DFT results

| formula | symmetry | system | method | E_strain [meV/atom] | average in-plane stress (tensile positive) [GPa] |
|---|---|---|---|---|---|
| trigonal ordered Cd0.25Hg0.25Zn0.5S | P3m1, #156 | +1% (10-10) biaxial strain | SevenNet-l3i5+D3(BJ) (machine-learned potential) | 1.304 | 0.921 |